compound & space group & case & theory & result & experimental value \\
\hline
Mo$_{2}$Ti & Cmcm & - & DFT-r2SCAN & theoretical density 8.461 g/cm3; average distance from each atom to its closest neighbor 2.655 Å; lattice constant a 3.134 Å; cell parameter along the b axis 13.31 Å; lattice parameter c 4.512 Å; mean Ti-site bond distance (CN = 14) 2.919 Å & - \\
scheelite-type MoSrO$_{4}$ & - & under biaxial strain of +0.75% in the (001) plane & DFT-PBEsol & static dielectric constant 10.1 & unstrained MoSrO4 (I41/a): static permittivity 9.49 (ceramic, microwave frequency) \\
Sn$_{2}$CSi$_{5}$ & Cmm2 & - & DFT-r2SCAN & calculated energy band gap 0.00 eV & - \\
Cd3Se2Te & P3m1 & +1.5% biaxial strain in the (0001) plane & DFT-HSE06 & calculated energy band gap 1.02 eV & - \\